DFT results

m-HfO₂, pair made of tantalum replacing hafnium and yttrium replacing hafnium, charge +1, spin 1/2, about C1 symmetry, nucleus: O with 2 Hf at 2.14 to 2.15 Å and 1 Y at 2.37 Å, with the most spin
functional: r2SCAN on HSE06 geometries
remark: in a test radical the isotropic part was over 25% off the all-electron value
¹⁷O isotropic hyperfine coupling constant: -77.0 MHz
anisotropic ¹⁷O hyperfine coupling constant b (A∥ = a + 2b): -97.7 MHz